First-principles data

- Ba2PdSi (P21/m): r²SCAN K0 36 GPa
- Be2Te3Zn (Cmc21): r2SCAN+rVV10 K0 58 GPa
- Hf3NOs2Ta (Fd-3m): r²SCAN K0 243 GPa
- Al16Cu12NaO48Th2Tl (F23): r²SCAN K0 229 GPa
- Tl2HgCdInTa3O14 (C2/m): r2SCAN+rVV10 K0 169 GPa
- La8Mo8O35 (P-1): r2SCAN+U K0 80 GPa
- MgN2Sn (P-4m2): r2SCAN+rVV10 K0 140 GPa
- Co4NiPt4 (C2/m): r²SCAN K0 226 GPa
- CuHgLi3S8SiSnZn (P1): r²SCAN K0 49 GPa
- Ni (Fm-3m): r²SCAN K0 220 GPa [measured: bulk modulus = 180 GPa (fcc, approximate value)]
- LaWSbO6 (P21/c): GGA-PBEsol K0 65 GPa
- BiNb3O10 (P-1): r²SCAN K0 115 GPa
- Bi8PbTe24Y7 (R3m): r2SCAN+rVV10 K0 28 GPa
- O5Sn2W (P21/c): r2SCAN+rVV10 K0 33 GPa
- BaY2Hf4Se12 (C2/m): r²SCAN K0 26 GPa
- Be3S24Zn22 (P1): r²SCAN K0 69 GPa
- Pd4Si (Cmmm): r²SCAN K0 175 GPa [measured: Pd4Si (amorphous): bulk modulus = 182 GPa (293 K)]
- Y3Ru4Si4 (I4/mmm): r²SCAN K0 127 GPa
- InO12Sn3Tl3 (P-1): r²SCAN K0 163 GPa
- Al2O5Ti (Pnma): r²SCAN K0 207 GPa
- CS2SnV2 (P-3m1): GGA-PBEsol K0 118 GPa
- CrB-type CaSi (Cmcm): r²SCAN K0 57 GPa
- Pt5SiTi (Cmcm): r²SCAN K0 240 GPa
- GaLi2Mo4O16Rb3 (I-42d): r2SCAN+U K0 27 GPa
- Gd7O20Ti5 (P1): r²SCAN K0 137 GPa
- Sc2Fe2RuAl (Cmcm): r²SCAN K0 118 GPa
- CdH12Mg3Na4 (P21/c): r²SCAN K0 41 GPa
- Ba4BiSe3 (Pm-3m): r2SCAN+rVV10 K0 35 GPa
- BeNi2V (P63/mmc): GGA-PBEsol K0 202 GPa
- rutile-type IrO2: r²SCAN K0 299 GPa
- Ge2Lu6PdSi10Th (Pm): r²SCAN K0 98 GPa
- O3W (P21/c): r²SCAN K0 47 GPa